DFT results

| formula | space group | case | theory | mean lattice constant a (of the host's cell) [Å] |
|---|---|---|---|---|
| Si (silicon) | Fd-3m | ordered alloy with C substituting for 1 of 32 Si atoms, modeled as electrically neutral Si31C in a I-43m cell | RPBE | 5.425 |